DFT results

1. BaZnP2O7 (space group P-1), Li on Zn's site: hybrid DFT (HSE06) (remark: further charges may be stable) acceptor level (0/−) above Ev 0.77 eV, acceptor level (0/−) below Ec 5.74 eV